With r2SCAN+rVV10, we obtain for monoclinic CsO4SbTi in P21/m, monoclinic a main component V_zz of the EFG tensor at Cs of -8.50 ×10²¹ V/m², a cesium electric field gradient (EFG) asymmetry parameter of 0.82, a magnitude of e²qQ/h at the Cs site of 0.705 MHz, a max. NQR freq. (Cs) of 0.140 MHz, a main component V_zz of the EFG tensor at Ti of 1.31 ×10²¹ V/m² and a titanium electric field gradient (EFG) asymmetry parameter of 0.38. With r²SCAN, we obtain for hexagonal Hf2TiZn6 in P6/mmm, hexagonal a main component V_zz of the EFG tensor at Hf of -32.0 ×10²¹ V/m², a hafnium electric field gradient (EFG) asymmetry parameter of 0.01, a magnitude of e²qQ/h at the Hf site of 2609 MHz, a max. NQR freq. (Hf) of 559 MHz, a main component V_zz of the EFG tensor at Ti of -5.24 ×10²¹ V/m² and a titanium electric field gradient (EFG) asymmetry parameter of 0.01. Calculations on triclinic Cl6KTiTl2 in P-1, triclinic with r2SCAN+U+rVV10 yield a Ti magnetic moment of 0.83 μB. Calculations on monoclinic Na2O3Ru in C2/c, monoclinic with r2SCAN shifted to the HSE06 gap yield a 589 nm index of refraction with vibration direction nearly normal to (001) of 2.16, a refractive index at 589 nm in a direction 30° from the a axis of 2.89 and a real part of the refractive index at 589 nm with the electric field 31° off the b axis of 4.87. With r²SCAN, we obtain for GdS in Fm-3m (remark: metallic, and in good metals electrons carry most of the heat) a Pugh ratio (K/G) of 1.98, a longitudinal sound velocity of 4.69 km s⁻¹, a transverse sound velocity of 2.58 km s⁻¹, an average sound velocity of 2.87 km s⁻¹, a T_Debye of 306 K and a κ_min of 0.70 W/m-K. Experiment gives it a Debye temperature of 325 K (NaCl structure, from elastic constants). Calculations on monoclinic Al2As3Ba2 in C2/m, monoclinic with r2SCAN+rVV10 yield an elastic modulus c11 of 92.9 GPa, an elastic modulus c12 of 18.0 GPa, an elastic modulus c13 of 24.8 GPa, an elastic modulus c22 of 73.7 GPa, an elastic modulus c23 of 35.7 GPa and an elastic modulus c33 of 65.9 GPa. With HSE06, we obtain for monoclinic PSc3Se2 in C2/m, monoclinic a calculated band-gap energy of 0.00 eV. With r²SCAN, we obtain for cubic Cu2MnTe2 in F-43m, cubic a shear modulus of elasticity of 22.2 GPa, an elastic modulus of 59.6 GPa, a negative ratio of transverse to axial strain of 0.34, a density ρ of 6.66 g/cm³, a B of 63.8 GPa and a universal anisotropy of 2.4.